First-principles data

With ωB97X-D3(BJ), we obtain for gaseous Te(tBu)F⁻ (doublet, anion of: (tert-butyl)fluorotellurium) a Te-C distance (center to ligand) of 2.166 Å, a Te-F distance of 2.329 Å and a C-Te-F angle of 81 degrees.
Calculations on gaseous TeMe2 (name: dimethyltellurium) with ωB97X-D3(BJ) yield a Te-C distance (center to ligand) of 2.126 Å and a C-Te-C angle of 94 degrees.
With ωB97X-D3(BJ), we obtain for gaseous Te(tBu)2 (name: bis(tert-butyl)tellurium) a Te-C distance (center to ligand) of 2.164 Å and a C-Te-C angle of 106 degrees.
With ωB97X-D3(BJ), we obtain for gaseous TeMeCl⁺ (doublet, cation of: chloro(methyl)tellurium) a Te-C distance of 2.094 Å, a Te-Cl distance of 2.241 Å and a C-Te-Cl angle of 97 degrees.
Calculations on gaseous Te(iBu)2 with PBE0-D3(BJ) yield a Te-C distance (centre to ligand) of 2.157 Å, an intrinsic atomic orbital charge on the central Te of 0.24 e and a Bader charge on the central Te of 0.38 e.
With ωB97X-D3(BJ), we obtain for gaseous TeEtF (name: ethylfluorotellurium) a Te-C distance (center to ligand) of 2.116 Å, a Te-F distance of 1.922 Å and a C-Te-F angle of 93 degrees.
Calculations on gaseous TeMe⁻ (singlet, anion of: methyltellurium) with ωB97X-D3(BJ) yield a Te-C distance of 2.172 Å.
Calculations on gaseous TePhCl with PBE0-D3(BJ) yield a Te-C distance (centre to ligand) of 2.098 Å, a Te-Cl distance (centre to ligand) of 2.347 Å, an intrinsic atomic orbital charge on the central Te of 0.45 e and a Bader charge on the central Te of 0.69 e.
With PBE0-D3(BJ), we obtain for gaseous TeMe(SMe) a Te-C distance (centre to ligand) of 2.141 Å, a Te-S distance (centre to ligand) of 2.363 Å, an intrinsic atomic orbital charge on the central Te of 0.29 e and a Bader charge on the central Te of 0.48 e.
Calculations on gaseous TeEtCl⁻ (doublet, anion of: chloro(ethyl)tellurium) with ωB97X-D3(BJ) yield a Te-C distance (center to ligand) of 2.139 Å, a Te-Cl distance of 2.914 Å and a C-Te-Cl angle of 80 degrees.
With ωB97X-D3(BJ), we obtain for gaseous Te(vinyl)Cl⁺ (doublet, cation of: chloro(vinyl)tellurium) a Te-C distance (center to ligand) of 2.038 Å, a Te-Cl distance of 2.247 Å and a C-Te-Cl angle of 100 degrees.
Calculations on gaseous TeMe(hmds) (hmds: bis(trimethylsilyl)amido) with PBE0-D3(BJ) yield a Te-C distance (centre to ligand) of 2.131 Å, a Te-N distance (centre to ligand) of 2.042 Å, an intrinsic atomic orbital charge on the central Te of 0.48 e and a Bader charge on the central Te of 0.67 e.